Compound, Space group, Case, Functional, Result, experiment
lanthanum thorium iridium carbide (LaThIrC2), #107, -, r²SCAN, magnetic moment 0.00 μ_B/atom, -
calcium tin sulfide (CaSnS2), #141, -, vdW-DF3-opt2, E_form -1.39 eV/atom, -
B1 lanthanum monophosphide, -, "temperature: 300, doping: 20", a constant relaxation time in r2SCAN with spin-orbit coupling, "constant-relaxation-time thermoelectric power for 10²⁰ electrons/cm³ at 300 K -70 μV/K; S (p-type, 10²⁰ cm⁻³, 300 K, constant τ) 124 μV/K", -
LiSrAs, Pnma, -, "a calculation of effective masses (r2SCAN on HSE06+D3's structure, without spin-orbit coupling)", "avg. m_h* 0.47 m₀; electron effective mass for density of states calculations 0.65 m₀; lightest principal electron mass 0.24 m₀; electron effective mass in the heaviest direction 1.37 m₀; energy of the next band above the CBM at the same k-point, relative to the CBM 0.51 eV; hole density-of-states effective mass 0.54 m₀", -
tetradymite Bi2STe2, -, -, r2SCAN+D4, mass per unit volume 7.26 g/cm³, "density 7.581 g/cm³ (tetradymite, natural mineral)"
molybdenum(IV) selenide, #58, -, HSE, calculated band gap E_g 0.00 eV, MoSe2 (P63/mmc): band gap 1.09 eV (indirect)
intermetallic Pd2HgZn, #139, -, GGA-PBEsol, V/N 15.4 Å3/atom, -
Ba2N2S2U, #139, -, r²SCAN, mass per unit volume 6.45 g/cm³; E_compound − E_competing phases 146 meV per atom; atomization energy per atom 5.48 eV/atom, -
O5TeTh, #71, -, an optimally tuned hybrid (PBE-based), tuned short-range exact-exchange mixing parameter 27.2 %; Wannier function spread (tuning orbital) 0.95 Å², -
intermetallic CaGaAl, #187, -, GGA-PBEsol, V/N 21.3 Å3/atom, -
lithium platinum fluoride (Li3Pt2F), #166, "wavelength: 633, thickness: 10", r2SCAN+rVV10, lowest plasma energy E_p over electric-field directions 0.76 eV; first plasmon energy 8.52 eV; transparency bandwidth above the lowest plasmon energy 0.00 eV; R(633 nm) 57 %; negative of the ratio of the real to the imaginary part of the permittivity at 633 nm 1.21; lightness L* 79, -
Th2CO, R-3m, -, "PBEsol, Reuss's bound at 300 K", PBEsol-calculated K_Reuss at 300 K 161.6 GPa, -
thorium mercury carbide (Th3HgC), #221, -, r²SCAN, calculated band gap E_g 0.00 eV, -
silver telluride (Ag2Te3), #15, -, HSE, calculated band gap E_g 0.60 eV, -
thallium strontium sulfide (Tl2SrS2), #166, -, r²SCAN, mass per unit volume 6.17 g/cm³; E_compound − E_competing phases 1 meV per atom; atomization energy per atom 3.62 eV/atom, -
intermetallic Sc2Mg2Cd3Zn, #115, -, r²SCAN, magnetic moment 0.00 μ_B/atom, -
B2Ba3O12Ti3, #189, -, r²SCAN, mass per unit volume 4.99 g/cm³; E_compound − E_competing phases 14 meV per atom; atomization energy per atom 6.55 eV/atom, -
mercury zirconium fluoride (Hg2ZrF8), #121, -, r²SCAN, E_form -2.70 eV/atom, -
calcium cadmium phosphide (Ca2CdP2), #36, -, "a calculation of effective masses (r2SCAN on HSE06's structure, without spin-orbit coupling)", "avg. m_h* 0.51 m₀; electron effective mass for density of states calculations 0.78 m₀; lightest principal electron mass 0.20 m₀; electron effective mass in the heaviest direction 1.31 m₀; energy of the next band above the CBM at the same k-point, relative to the CBM 1.01 eV; hole density-of-states effective mass 0.64 m₀", -
N3PTi, #26, -, r²SCAN, hydrostatic piezoelectric coefficient d_h 1.9 pC/N; lowest principal piezoelectric d coefficient (E ∥ polar axis) -4.0 pC/N; max. piezoelectric shear coefficient d_shear 22.2 pC/N; maximum thickness-shear electromechanical coupling coefficient k² 8.8 %, -
NaCl-type lanthanum monoantimonide, -, -, GGA-PBEsol, mass per unit volume 6.44 g/cm³; density of states at the Fermi energy 0.13 per eV per atom, -
cesium lithium indium chloride (Cs2LiInCl6), #225, -, r2SCAN+rVV10, magnetic moment 0.00 μ_B/atom, -
lutetium digermanate, #12, -, r²SCAN, calculated band gap E_g 4.51 eV, -
intermetallic RhHg4, #229, -, linear response in PBEsol, λ_e-ph 0.67, -